Computed values

| crystal | space group | case | theory | result |
|---|---|---|---|---|
| Cu₂AgPSe₄ | #121 | - | DFT (r2SCAN) | polaron mass for holes 0.34 m_0 |
| ordered BeSe₀.₅S₀.₅ | #122 | selenium self-interstitial | r2SCAN with HSE06 band edges | (+2/+1) thermodynamic transition level above the valence band edge 0.40 eV; (+1/0) thermodynamic transition level above the valence band edge 0.59 eV; (0/-2) thermodynamic transition level above the valence band edge 3.47 eV; (0/-2) thermodynamic transition level below the conduction band edge 0.22 eV |
| beta-Li3TaO4 | C2/c | W on Ta's site | r2SCAN with HSE06 band edges | FWHM at 300 K of the luminescence from hole capture by a centre of charge 0 0.78 eV |
| In₃Au₂CuSc₃ | #189 | 197Au Mössbauer spectroscopy | DFT (r2SCAN) | quadrupole splitting (QS) at the Au site 1.64 mm/s; electric field gradient V_zz at Au 15.4 ×10²¹ V/m²; η_Q(Au) 0.00 |
| Ag₂SrSiSe₃S | #1 | - | r2SCAN+rVV10 | rms vibrational amplitude of silver along a single axis at T = 298 K 0.167 Å; rms vibrational amplitude of strontium along a single axis at T = 298 K 0.134 Å; rms vibrational amplitude of silicon along a single axis at T = 298 K 0.101 Å; rms vibrational amplitude of selenium along a single axis at T = 298 K 0.116 Å; rms vibrational amplitude of sulfur along a single axis at T = 298 K 0.121 Å |
| Ca8Ir2Zn | Cm | 193Ir Mössbauer spectrum | DFT (r2SCAN) | quadrupole splitting (QS) at the Ir site -1.13 mm/s; electric field gradient V_zz at Ir -7.23 ×10²¹ V/m²; η_Q(Ir) 0.28 |
| Ni₄Cu₃AgO₁₂ | #204 | - | DFT (r2SCAN) | D_sw 1130 meV Å²; exchange stiffness 5.1 pJ/m |
| In₂Cu₂TeS₃ | #5 | tellurium vacancy | DD-RSH-CAM | (+2/0) thermodynamic transition level above the valence band edge 0.06 eV; (+2/0) thermodynamic transition level below the conduction band edge 1.27 eV |
| gold | #166 | 197Au Mössbauer spectroscopy | DFT (r2SCAN) | quadrupole splitting (QS) at the Au site 0.12 mm/s |
| bismuth(III) selenite | #14 | tin on the bismuth site, site 4e at 0.33 0.13 0.69, in the growth that favours it most | r2SCAN with HSE06 band edges | charge-state +1 formation energy (E_F at the VB maximum) -0.84 eV |
| AuPtSr₄ | #123 | - | DFT (r2SCAN) | electric field gradient V_zz at Au -2.14 ×10²¹ V/m²; η_Q(Au) 0.00; magnitude of e²qQ/h at the Au site 28.3 MHz; frequency of the uppermost Au NQR line 14.1 MHz |
| ekanite (ThCa₂Si₈O₂₀) | - | at 300 K | DFT (r2SCAN) | phonon thermal conductivity in the a direction inside one 100 nm grain 1.6 W m-1 K-1; intragranular κ_lat along the b axis (grain size 100 nm) 1.6 W m-1 K-1; grain-interior phonon thermal conductivity parallel to c at 100 nm grain size 1.5 W m-1 K-1 |